Simulation summary

## PdSnTh (F-43m, No. 216)
LDA results
wavenumber of the lowest-lying optical phonon at the Brillouin zone centre (negative if imaginary): 135.0 cm^-1